First-principles data

At the PBEsol level, Sr5Ba in P4/mmm (on the lattice of Sr5Ca) shows a C33 of 18.73 GPa, a C44 of 15.36 GPa and a polycrystalline Poisson's ratio ν (Hill average) of 0.274.
According to r2SCAN, Co3Si5Ta in I-4m2, No. 119 has a C33 of 296.7 GPa, a C44 of 96.15 GPa, a polycrystalline Poisson's ratio ν (Hill average) of 0.296, a polycrystalline P-wave velocity of 6.835 km/s, an isotropic aggregate VS of 3.676 km/s and a Debye temperature from elastic wave velocities of 514.8 K.